Simulation summary

We ran LAK on r2SCAN geometries on an O atom (bonded to 2 In and 2 Zn; 3.03 Å from the defect) at interstitial H (charge -1; as H on metal; nearest metals Zn at 1.6 Å, Zn at 2.2 Å, Zn at 2.7 Å, In at 2.8 Å and Zn at 3.0 Å) in a-InZnO (In:Zn = 2:1) (remark: such values missed their lab check; a learned potential made the glass; usually not the lowest form at this charge; includes a lasting rearrangement of the glass) and found that its oxygen-17 quadrupolar coupling C_Q is 3.24 MHz. We ran r2SCAN ΔSCF on the nearest metal to an H on metal at an O vacancy holding two H (charge 0) in amorphous In-Zn oxide (In:Zn = 1:1) (remark: not checked against measurements; a learned potential made the glass; some sites aren't minima in HSE06; some sites include a lasting rearrangement of the glass) and found that its average In 3d binding energy shift for 8 sites occupied by In, with respect to the In average in the defect-free film is -0.01 eV, its minimum In 3d core-level shift (CLS) across 8 In sites, referenced to the mean In binding energy in the defect-free film is -0.20 eV, its maximum ΔE_B(In 3d) over 8 In-occupied sites, referenced to the mean for In in the defect-free film is 0.18 eV, its In 3d ΔBE spread (1σ over the 8 selected sites that are In) is 0.13 eV, its average Zn 2p binding energy shift for 5 sites occupied by Zn, with respect to the Zn average in the defect-free film is 0.13 eV and its minimum Zn 2p core-level shift (CLS) across 5 Zn sites, referenced to the mean Zn binding energy in the defect-free film is -0.17 eV. We ran optB88-vdW//rev-vdW-DF2 on the (CH3)2NNH2 adsorbate on ruthenium (0001) with ethylbenzene preadsorbed at an areal density of 1.3 nm⁻² (1.59 nm² cell, PhEt: ethylbenzene) (remark: the same calculation in rev-vdW-DF2 missed its lab check on clean surfaces) and found that its adsorbate binding energy (negative = attractive) is -1.45 eV. We ran RPBE//rev-vdW-DF2 on the reaction CoCp2* → Co(cyclo[CCHCHCHCH])(Cp)* + H* on Co/Si-terminated CoSi(100) precovered with 2.6 N(CH3)2 per nm² (1.56 nm² cell) (remark: the reactant is unbound in this method, so this means little) and found that its E_a from the adsorbed reactant is 0.55 eV.